First-principles data

Calculations on AsBi4Ga3In2 (R3m, rhombohedral) (on the lattice of In2Al3AsBi4) with r2SCAN (remark: without LO-TO splitting) yield a highest optical phonon frequency at Γ of 203 cm-1. With PBEsol, we obtain for CaZn2AlSi (Imm2) (remark: without LO-TO splitting) a highest optical phonon frequency at Γ of 372 cm-1. Calculations on B20 RuSi (-0.5% uniaxial strain along [110]) with r2SCAN (remark: without LO-TO splitting) yield a highest optical phonon frequency at Γ of 449 cm-1. With r2SCAN+D4, we obtain for SrO3 (Aea2) (remark: without LO-TO splitting) a highest optical phonon frequency at Γ of 920 cm-1. Calculations on rutile GeO2 with AM05 (remark: without LO-TO splitting) yield a highest optical phonon frequency at Γ of 808 cm-1. Experimentally, it has a highest zone-centre phonon of 870 cm⁻¹ (rutile, B2g Raman). Calculations on InMgPdSn (P3m1, trigonal) with PBEsol (remark: without LO-TO splitting) yield a highest optical phonon frequency at Γ of 232 cm-1. With LDA, we obtain for 2H-Te2W (P63/mmc, hexagonal) (remark: without LO-TO splitting) a highest optical phonon frequency at Γ of 248 cm-1. Calculations on Ca2ZnWO6 (I4/m) with HSE06 (remark: without LO-TO splitting) yield a highest optical phonon frequency at Γ of 881 cm-1. With r2SCAN+D3(BJ), we obtain for Br3ClSb4Se4 (Cm, monoclinic) (remark: without LO-TO splitting) a highest optical phonon frequency at Γ of 226 cm-1. With r2SCAN, we obtain for Ba4CaTe5 (I4/mmm) (+0.8% biaxial strain in the (110) plane) (remark: without LO-TO splitting) a highest optical phonon frequency at Γ of 160 cm-1. Calculations on ordered Hf0.5Ti1.5Zn (P-3m1, trigonal) with PBEsol (remark: without LO-TO splitting) yield a highest optical phonon frequency at Γ of 252 cm-1. Calculations on HgSnSe (Cmme) (-1% biaxial strain in the (001) plane) with LDA (remark: without LO-TO splitting) yield a highest optical phonon frequency at Γ of 131 cm-1.